hydroxylated monoclinic HfO2(001), with 7.6 bridging OH per nm², surface Hf atom (bonded to 6 O, and to N of the adsorbate; 0.9 Å below the adsorbate-free surface's top heavy atom) beside the adsorbed product of the step O-H* + Hf(NMe2)4 → O-Hf(NMe2)3* + HNMe2, coverage 0.95 per nm²; PBEsol ΔSCF on r²SCAN+rVV10 geometries (remark: its lab check passed, but had no case like this; the product may have lower forms; less sure for a transition metal in a compound); binding energy offset of the hafnium 4f7/2 photoemission peak from the substrate's own peak -0.05 eV